[rev-vdW-DF2] HCHO* → CH2* + O* on Ir(111) (remark: this method missed its lab check): activation energy (Ea) relative to the adsorbed reactant state = 0.98 eV, transition-state level on the energy profile, with the gas-phase reactant as zero = -0.09 eV
[RPBE//rev-vdW-DF2] CH3NH_ad → CH3_ad + NH_ad on ZrSi2(021) (Si-term., c < a < b): activation energy (Ea) relative to the adsorbed reactant state = 2.38 eV
[optB88-vdW//rev-vdW-DF2] reaction Ru(chd)(CO)3* → Ru(cyclo[CH2CHCHCHCHCH])(CO)3* + H* on Ru(0001) precovered with 7.5 H per nm², 1.59 nm² cell, chd: 1,3-cyclohexadiene (remark: the same calculation in rev-vdW-DF2 missed its lab check on clean surfaces' barriers): activation energy (Ea) relative to the adsorbed reactant state = 0.66 eV, transition-state level on the energy profile, with the gas-phase reactant as zero = -2.58 eV, transition-state destabilisation relative to the clean surface, both energies referenced to the gas (positive = less stable) = 0.28 eV
[rev-vdW-DF2] reaction cyclo[C(CC)CCHCHCH]* → cyclo[CCCHCHCH]* + C2* on Al/Ir-terminated IrAl(110) (remark: this method missed its lab check; a much lower path may exist): activation energy (Ea) relative to the adsorbed reactant state = 1.66 eV
[rev-vdW-DF2] CCCHCHCC* → CCCHCCC* + H* on Mo(321) (remark: this method missed its lab check): activation energy (Ea) relative to the adsorbed reactant state = 1.00 eV
[r²SCAN+rVV10//rev-vdW-DF2] the reaction CH3CH2C(O)CCHCHC* → CH3CH2CO* + CCHCHC* on Co(0001) (remark: the same calculation in rev-vdW-DF2 missed its lab check; its magnetic state may differ from rev-vdW-DF2's): activation energy (Ea) relative to the adsorbed reactant state = 0.83 eV
[r²SCAN+rVV10//rev-vdW-DF2] Al(CH3)2Cl(ads) → Al(CH3)Cl(ads) + CH3(ads) on Rh(111) (remark: the same calculation in rev-vdW-DF2 missed its lab check; it probably has a faster way to split; the slab's lower magnetic state isn't used): activation energy (Ea) relative to the adsorbed reactant state = 0.03 eV, transition-state level on the energy profile, with the gas-phase reactant as zero = -2.41 eV
[rev-vdW-DF2] AlBr3(ads) → AlBr2(ads) + Br(ads) on Al-terminated Al3Ta(110) (remark: this method missed its lab check): activation energy (Ea) relative to the adsorbed reactant state = 0.40 eV, transition-state level on the energy profile, with the gas-phase reactant as zero = -2.04 eV
[r²SCAN+rVV10//rev-vdW-DF2] SiClCH3(ads) → CH3(ads) + SiCl(ads) on Ni(111) (remark: the same calculation in rev-vdW-DF2 missed its lab check): activation energy (Ea) relative to the adsorbed reactant state = 0.91 eV
[rev-vdW-DF2] CH3O(ads) → CH3(ads) + O(ads) on Al-terminated Al3Ti(110) (remark: this method missed its lab check): activation energy (Ea) relative to the adsorbed reactant state = 1.00 eV
[rev-vdW-DF2] the reaction PH* → H* + P* on Si-terminated hexagonal MoSi2(10-11) (remark: this method missed its lab check): activation energy (Ea) relative to the adsorbed reactant state = 0.02 eV
[optB88-vdW//rev-vdW-DF2] CH2* -> CH* + H* on IrSi(011) with Si termination, in the b < a < c setting (remark: the same calculation in rev-vdW-DF2 missed its lab check): activation energy (Ea) relative to the adsorbed reactant state = 1.28 eV
[RPBE//rev-vdW-DF2] scission of chemisorbed CH2OH into adsorbed HCHO and adsorbed H on CsCl-type RuSi(110) with Ru/Si termination: activation energy (Ea) relative to the adsorbed reactant state = 0.69 eV
[rev-vdW-DF2] reaction SiCl3N(CH3)2* → N(CH3)2* + SiCl3* on Si/Ti-terminated C54-TiSi2(131) (axes a < b < c) (remark: this method missed its lab check; only an estimate, as no saddle converged; further bonds break past the saddle): activation energy (Ea) relative to the adsorbed reactant state = 0.93 eV, transition-state level on the energy profile, with the gas-phase reactant as zero = -0.26 eV
[rev-vdW-DF2] AlH(CH3)(a) → AlH(a) + CH3(a), NiAl(110), Al/Ni termination (remark: this method missed its lab check): activation energy (Ea) relative to the adsorbed reactant state = 1.00 eV
[r²SCAN+rVV10//rev-vdW-DF2] reaction Al(hfac)I2* → Al(hfac)I* + I* on Al-terminated θ-CuAl2(001), hfac: hexafluoroacetylacetonate (remark: the same calculation in rev-vdW-DF2 missed its lab check; an adsorbate has partly split; an earlier saddle may be higher; the top lies below the separated reactants or products): activation energy (Ea) relative to the adsorbed reactant state = -0.09 eV
[RPBE//rev-vdW-DF2] the reaction SiI2CH2CHCH2* → CH2CHCH2* + SiI2* on Si-terminated MnP-type RhSi(011) (axes b < a < c) (remark: the barrier may be far too high, as the path may not begin at the reactant's lowest pose): activation energy (Ea) relative to the adsorbed reactant state = 0.63 eV
[optB88-vdW//rev-vdW-DF2] the reaction Ti(N(CH3)2)2(NH3)(Cp)* → Ti(N(CH3)2)2(NH2)(Cp)* + H* on N/Ti-terminated TiN(100) (remark: the same calculation in rev-vdW-DF2 missed its lab check; the barrier may be too low, as DFT didn't follow the whole path): activation energy (Ea) relative to the adsorbed reactant state = 0.95 eV
[optB88-vdW//rev-vdW-DF2] MoO* → Mo* + O* on Si-terminated Mo5Si3(110) (remark: the same calculation in rev-vdW-DF2 missed its lab check; the saddle has no imaginary mode on a rigid slab): activation energy (Ea) relative to the adsorbed reactant state = 0.73 eV
[r²SCAN+rVV10//rev-vdW-DF2] CCCC* dissociation into CCC* and C* on the Si-terminated NiSi2(111) surface (remark: the same calculation in rev-vdW-DF2 missed its lab check; the surface itself rearranges; a much lower path may exist): activation energy (Ea) relative to the adsorbed reactant state = 2.42 eV
[optB88-vdW//rev-vdW-DF2] O loss from adsorbed MoO2(NH2) to give MoO(NH2)* and O* on β-Mo2N(001) with Mo/N termination (remark: the same calculation in rev-vdW-DF2 missed its lab check): activation energy (Ea) relative to the adsorbed reactant state = 0.99 eV
[optB88-vdW//rev-vdW-DF2] decomposition of chemisorbed or physisorbed SiClI to surface-bound SiI and Cl on Co/Si-terminated CoSi(100) (remark: the same calculation in rev-vdW-DF2 missed its lab check): activation energy (Ea) relative to the adsorbed reactant state = 0.24 eV
[RPBE//rev-vdW-DF2] reaction Ti(N(CH3)2)2(C2H4)Cl* → Ti(N(CH3)2)2Cl* + C2H4* on Al-terminated γ-TiAl(110) (remark: may include the slab's own magnetism; the program warned about an electronic state): activation energy (Ea) relative to the adsorbed reactant state = 0.42 eV
[r²SCAN+rVV10//rev-vdW-DF2] Al(CH3CH(CH2)CH3)2(ad) → Al(CH3CH(CH2)CH3)(ad) + CH3CH(CH2)CH3(ad) on RhAl(110) (Al/Rh-terminated) (remark: the same calculation in rev-vdW-DF2 missed its lab check): activation energy (Ea) relative to the adsorbed reactant state = 0.38 eV